transition-state theory on HSE06-D3(BJ)//r2SCAN+rVV10 predicts that the reaction [C6H6N]* + Hf(NMe2)4 → NMe2* + [C6H6N]Hf(NMe2)3 (Hf(NMe2)4 = tetrakis(dimethylamido)hafnium) at a full inhibitor layer of aniline (bound by aniline + OH* → C6H6N* + H2O; 4.9 per nm²), less one molecule per cell, on hydroxylated (0001) surface of wurtzite ZnO with 5.6 bridging OH groups per nm² (surface cell area 1.44 nm², p = 10 Pa) (remark: not checked against measurements; a higher saddle may lie on the way; a surface atom is drawn up, over an unknown barrier; in the adsorbed product the ligand only bridges to the surface; no saddle was found; other bonds change too; the polar slab has an unscreened field; the products lie above the transition state; with estimated vibrations) has a log10 of the net turnover frequency in s⁻¹ at 150 °C, neglecting competing reactions of -35.5, a log10 of the net turnover frequency in s⁻¹ at 250 °C, neglecting competing reactions of -28.2 and a log10 of the net turnover frequency in s⁻¹ at 350 °C, neglecting competing reactions of -23.3.
transition-state theory on optB88-vdW//r2SCAN+rVV10 predicts that the reaction AlHMe2 → AlMe2* + H* (AlHMe2 = hydridodimethylaluminium) at a full inhibitor layer of butanethiol (bound by BuSH → C4H9S* + ½ H2; 6.1 per nm²) on clean Cu(111) surface (surface cell area 1.48 nm², p = 10 Pa) (remark: not checked against measurements; assumes that the H is carried off; from a constrained structure, not a true saddle; the top may be a constrained point on the way into the layer; with estimated vibrations) has a log10 of the net turnover frequency in s⁻¹ at 150 °C, neglecting competing reactions of -23.9, a log10 of the net turnover frequency in s⁻¹ at 250 °C, neglecting competing reactions of -19.2 and a log10 of the net turnover frequency in s⁻¹ at 350 °C, neglecting competing reactions of -16.0.
transition-state theory on ωB97M-V//r2SCAN+rVV10 predicts that the reaction C8H18O3P* + H2 → OctPO3H2 + H* at a full inhibitor layer of octylphosphonic acid (bound by OctPO3H2 + NH2* → PC8H18O3* + NH3; 4.3 per nm²) on amorphous Si$_3$N$_4$ with surface densities of 4.3 NH$_2$ and 4.3 NH per nm² (surface cell area 1.16 nm², p = 10 Pa) (remark: r2SCAN+rVV10 missed its lab check on layers' densities and losses; its edge-sharing tetrahedra may be unusually reactive; one patch of a glass that a learned potential made; the slab has a lower form) has a log10 of the net turnover frequency in s⁻¹ at 150 °C, neglecting competing reactions of -30.6, a log10 of the net turnover frequency in s⁻¹ at 250 °C, neglecting competing reactions of -23.8, a log10 of the net turnover frequency in s⁻¹ at 350 °C, neglecting competing reactions of -19.5 and a log10 of the net turnover frequency in s⁻¹ at 450 °C, neglecting competing reactions of -16.3.
transition-state theory on rev-vdW-DF2//r2SCAN+rVV10 predicts that the reaction [C2H5O]* + Hf(NMe2)4 → NMe2* + [C2H5O]Hf(NMe2)3 (Hf(NMe2)4 = tetrakis(dimethylamido)hafnium) at a full inhibitor layer of ethanol (bound by EtOH → C2H5O* + H*; 5.1 per nm²) on bare C54 TiSi$_2$(001) surface (surface cell area 1.57 nm², p = 10 Pa) (remark: not checked against measurements; a surface atom is drawn up, over an unknown barrier; from a constrained structure, not a true saddle; includes a rearrangement of the surface; the slab has a lower form; the top may be a constrained point on the way into the layer; with estimated vibrations) has a log10 of the net turnover frequency in s⁻¹ at 150 °C, neglecting competing reactions of -14.4, a log10 of the net turnover frequency in s⁻¹ at 250 °C, neglecting competing reactions of -13.0 and a log10 of the net turnover frequency in s⁻¹ at 350 °C, neglecting competing reactions of -12.1.
transition-state theory on rev-vdW-DF2//r2SCAN+rVV10 predicts that the reaction O-H* + HfCp(NMe2)3 → O-Hf(C5H5)(NMe2)2* + HNMe2 (HfCp(NMe2)3 = (cyclopentadienyl)tris(dimethylamido)hafnium) at a full inhibitor layer of trimethoxy(phenyl)silane (bound by SiPh(OMe)3 + H* → SiC8H11O2* + CH4O; 2.5 per nm²) on amorphous HfO$_2$ with 6.7 OH/nm² (surface cell area 1.19 nm², p = 10 Pa) (remark: not checked against measurements; a structure isn't fully relaxed; from a constrained structure, not a true saddle; one patch of a glass that a learned potential made; the final products' energy is unknown; with estimated vibrations) has a log10 of the net turnover frequency in s⁻¹ at 150 °C, neglecting competing reactions of -73.0, a log10 of the net turnover frequency in s⁻¹ at 250 °C, neglecting competing reactions of -60.4 and a log10 of the net turnover frequency in s⁻¹ at 350 °C, neglecting competing reactions of -51.9.
transition-state theory on optB88-vdW//r2SCAN+rVV10 gives the reaction [C6H6N]* + MoO2Cl2 → Cl* + [C6H6N]MoO2Cl at a full inhibitor layer of aniline (bound by aniline → C6H6N* + ½ H2; 3.9 per nm²) on 0.50 ML O/Mo(110) in the (2×1) phase (3-fold hollow sites) (surface cell area 1.82 nm², p = 10 Pa) (remark: not checked against measurements; from a constrained structure, not a true saddle; with estimated vibrations) a log10 of the net turnover frequency in s⁻¹ at 250 °C, neglecting competing reactions of -11.2, a log10 of the net turnover frequency in s⁻¹ at 400 °C, neglecting competing reactions of -9.0 and a log10 of the net turnover frequency in s⁻¹ at 550 °C, neglecting competing reactions of -7.6.
transition-state theory on ωB97M-V//r2SCAN+rVV10 predicts that the reaction O-[C5H10F3Si]* + MoO2Cl2 → O-MoO2Cl* + [C5H10F3Si]Cl at a full inhibitor layer of (dimethylamino)dimethyl(3,3,3-trifluoropropyl)silane (bound by SiMe2(C2H4CF3)(NMe2) + H* → SiC5H10F3* + C2H7N; 1.8 per nm²), less one molecule per cell, on amorphous Al$_2$O$_3$ with 7.2 OH/nm² (surface cell area 1.11 nm², p = 10 Pa) (remark: not checked against measurements; one patch of a glass that a learned potential made; the slab has a lower form; with estimated vibrations) has a log10 of the net turnover frequency in s⁻¹ at 250 °C, neglecting competing reactions of -2.9, a log10 of the net turnover frequency in s⁻¹ at 400 °C, neglecting competing reactions of -2.0 and a log10 of the net turnover frequency in s⁻¹ at 550 °C, neglecting competing reactions of -1.7.
transition-state theory on rev-vdW-DF2//r2SCAN+rVV10 predicts that the reaction Hf(NMe2)4 → C8H23HfN4* + H* (by C-H scission; Hf(NMe2)4 = tetrakis(dimethylamido)hafnium) at a full inhibitor layer of imidazole (bound by imidazole → C3H3N2* + ½ H2; 6.1 per nm²) on clean W(110) surface (surface cell area 1.48 nm², p = 10 Pa) (remark: not checked against measurements; from a constrained structure, not a true saddle; the final products' energy is unknown; the inhibitors move aside, over an unknown barrier; with estimated vibrations) has a log10 of the net turnover frequency in s⁻¹ at 150 °C, neglecting competing reactions of -37.8, a log10 of the net turnover frequency in s⁻¹ at 250 °C, neglecting competing reactions of -31.9 and a log10 of the net turnover frequency in s⁻¹ at 350 °C, neglecting competing reactions of -27.8.
transition-state theory on rev-vdW-DF2//r2SCAN+rVV10 predicts that the reaction O-H* + ZrCp(NMe2)3 → O-Zr(C5H5)(NMe2)2* + HNMe2 (ZrCp(NMe2)3 = (cyclopentadienyl)tris(dimethylamido)zirconium) at a full inhibitor layer of (dimethylamino)trimethylsilane (bound by SiMe3(NMe2) + H* → SiC3H9* + C2H7N; 2.8 per nm²), less one molecule per cell, on amorphous SiO$_2$ with 4.1 OH/nm² (surface cell area 1.45 nm², p = 10 Pa) (remark: not checked against measurements; an unconfirmed saddle; one patch of a glass that a learned potential made; the separated products may be too high; the slab has a lower form; with estimated vibrations) has a log10 of the net turnover frequency in s⁻¹ at 150 °C, neglecting competing reactions of 1.9, a log10 of the net turnover frequency in s⁻¹ at 250 °C, neglecting competing reactions of 0.9 and a log10 of the net turnover frequency in s⁻¹ at 350 °C, neglecting competing reactions of 0.2.
transition-state theory on optB88-vdW//r2SCAN+rVV10 predicts that the reaction [C8H17O3P]H* + MoO2Cl2 → [C8H17O3P]MoOCl2(OH)* at a full inhibitor layer of octylphosphonic acid (bound by OctPO3H2 → PC8H18O3* + ½ H2; 5.0 per nm²) on bare TiN(100) surface (surface cell area 1.78 nm², p = 10 Pa) (remark: not checked against measurements; from a constrained structure, not a true saddle; the product can fall back, so it assumes a further step that takes 1 s; the top may be a constrained point on the way into the layer; the top may be too high; with estimated vibrations) has a log10 of the net turnover frequency in s⁻¹ at 250 °C, neglecting competing reactions of -1.8, a log10 of the net turnover frequency in s⁻¹ at 400 °C, neglecting competing reactions of -4.0 and a log10 of the net turnover frequency in s⁻¹ at 550 °C, neglecting competing reactions of -5.8.
transition-state theory on optB88-vdW//r2SCAN+rVV10 gives the reaction MoO2Cl2 → MoO2Cl* + Cl* at a full inhibitor layer of pyridine (bound by pyridine → C5H4N* + ½ H2; 5.2 per nm²), less one molecule per cell, on distorted cubic TaN(100), bare (surface cell area 1.54 nm², p = 10 Pa) (remark: not checked against measurements; a lower path may exist; from a constrained structure, not a true saddle; its electronic state is in doubt; the ideal slab's distortion is peculiar to this cell; the product can fall back, so it assumes a further step that takes 1 s; the top may be a constrained point on the way into the layer; with estimated vibrations) a log10 of the net turnover frequency in s⁻¹ at 250 °C, neglecting competing reactions of -7.0, a log10 of the net turnover frequency in s⁻¹ at 400 °C, neglecting competing reactions of -3.1 and a log10 of the net turnover frequency in s⁻¹ at 550 °C, neglecting competing reactions of -2.3.
transition-state theory on optB88-vdW//r2SCAN+rVV10 predicts that the reaction Si-H* + MoCl5 → Si-Cl* + MoHCl4 at a full inhibitor layer of (dimethylamino)trimethylsilane (bound by SiMe3(NMe2) + H* → SiC3H9* + C2H7N; 3.4 per nm²) on Si(100)-(2×1), with one OH and one H on each dimer, and every OH on the same side of the row (1.18 nm² cell, gas at 10 Pa) (remark: not checked against measurements; from a constrained structure, not a true saddle; the final products' energy is unknown; with estimated vibrations) has a log10 of the net turnover frequency in s⁻¹ at 250 °C, neglecting competing reactions of -31.5, a log10 of the net turnover frequency in s⁻¹ at 400 °C, neglecting competing reactions of -24.6 and a log10 of the net turnover frequency in s⁻¹ at 550 °C, neglecting competing reactions of -20.1.
transition-state theory on r2SCAN+rVV10 predicts that the reaction Ru(EtCp)2 → C14H17Ru* + H* (by C-H scission; Ru(EtCp)2 = bis(ethylcyclopentadienyl)ruthenium) at a full inhibitor layer of benzoic acid (bound by PhCOOH → C7H5O2* + ½ H2; 1.9 per nm²), less one molecule per cell, on clean Ru(0001) surface (surface cell area 1.57 nm², p = 10 Pa) (remark: not checked against measurements; an unconfirmed saddle; no path to this product was searched; the inhibitors move aside, over an unknown barrier; with estimated vibrations) has a log10 of the net turnover frequency in s⁻¹ at 150 °C, neglecting competing reactions of 2.1, a log10 of the net turnover frequency in s⁻¹ at 250 °C, neglecting competing reactions of 3.8 and a log10 of the net turnover frequency in s⁻¹ at 350 °C, neglecting competing reactions of 4.1.